First-principles data

We ran r2SCANh on Cd7Mg24TlPS31 (R3m, no. 160) and found that its formation energy per atom is -1.40 eV/atom.
We ran r²SCAN on In3P2O8 (I-43d, no. 220) and found that its formation energy per atom is -2.09 eV/atom.
We ran r2SCAN+U+rVV10 on V2O5 (Pnma) and found that its formation energy per atom is -2.24 eV/atom. Experiment gives V2O5 (Pmmn) a formation enthalpy of -1600 kJ/mol (298 K).
When Hg(HF)F2·H2O (C2/m, no. 12) is calculated with r2SCAN+rVV10, the formation energy per atom is -1.43 eV/atom.